Calculated properties

At the PBEsol level, a neutral Si monovacancy (VSi) (site 1 of 6) in ordered Sn₀.₂Ge₀.₂Si₀.₆ (R3m) (30-atom cell, from the pure elements) shows a formation enthalpy of 2.56 eV.
According to PBE, a neutral native Se interstitial (Seᵢ) in Sn₃S₂Se (P-3m1) (24-atom cell, from the pure elements) (remark: doubtful: it includes the strain energy of another functional's geometry) has a formation enthalpy of 3.54 eV.
At the MACE-MPA-0+D3(BJ) (machine-learned potential) level, a neutral S monovacancy (VS) (site 1 of 4) in ordered W₀.₂₅Mo₀.₇₅S₂ (Pmm2) (24-atom cell, from the pure elements) shows a formation enthalpy of 3.18 eV.
According to SCAN, a neutral native Si interstitial (Siᵢ) in ordered Sn₀.₂₅Si₀.₇₅O₂ (C2) (24-atom cell, from the pure elements) (remark: doubtful: it includes the strain energy of another functional's geometry) has a formation enthalpy of 0.99 eV.
According to PBE+D3, neutral interstitial Li (Liᵢ) in InGa₄AlN₆ (P3m1) (36-atom cell, from the pure elements) (remark: doubtful: it includes the strain energy of another functional's geometry) has a formation enthalpy of 0.70 eV.
According to r²SCAN+rVV10, a neutral As-on-In antisite in Pt10In2AsP (Pmmm) (28-atom cell, from the pure elements) (remark: doubtful: it includes the strain energy of another functional's geometry) has a formation enthalpy of 2.34 eV.
At the PBEsol+D3(BJ) level, a neutral Cl monovacancy (VCl) in B1 silver chloride (32-atom cell, Ag-rich) shows a formation enthalpy of 0.64 eV.
At the MACE-MPA-0 (machine-learned potential) level, a neutral N monovacancy (VN) (site 8 of 8) in TaW₇N₈ (Pm) (32-atom cell, from the pure elements) shows a formation enthalpy of 1.49 eV.
According to MS2, a neutral Ge interstitial in Ge2BiSb3Te8 (Pm) (28-atom cell, from the pure elements) (remark: doubtful: it includes the strain energy of another functional's geometry) has a formation enthalpy of 1.03 eV.
At the SevenNet-l3i5 (machine-learned potential) level, a neutral Ge monovacancy (VGe) (site 2 of 2) in ordered Ge₀.₄Si₀.₆ (R-3m) (30-atom cell, Si-rich) shows a formation enthalpy of 2.47 eV.
According to MACE-MPA-0 (machine-learned potential), neutral interstitial Cu (Cuᵢ) in Mg₂TiGeO₆ (R3) (40-atom cell, from the pure elements) has a formation enthalpy of 3.10 eV.
According to MACE-MPA-0+D3(BJ) (machine-learned potential), a neutral Zr-on-Co antisite in ZrCoBi (F-43m) (24-atom cell, from the pure elements) has a formation enthalpy of 5.77 eV.
At the MACE-MPA-0 (machine-learned potential) level, a neutral Te antisite on the Li site (TeLi) (site 2 of 2) in Li₂ZrTeO₆ (R3) (40-atom cell, from the pure elements) shows a formation enthalpy of 6.26 eV.
According to PBE, a neutral Al monovacancy (VAl) (site 2 of 3) in ordered Ga₀.₅Al₁.₅O₃ (R3) (40-atom cell, from the pure elements) (remark: doubtful: it includes the strain energy of another functional's geometry) has a formation enthalpy of 11.67 eV.
According to LDA, a neutral Mg monovacancy (VMg) (site 5 of 5) in Mg₅ZnO₆ (Cm) (36-atom cell, from the pure elements) (remark: doubtful: it includes the strain energy of another functional's geometry) has a formation enthalpy of 8.31 eV.
At the PBE level, a neutral C antisite on the Ge site (CGe) in GeSi₅C₆ (P3m1) (48-atom cell, from the pure elements) shows a formation enthalpy of 2.06 eV.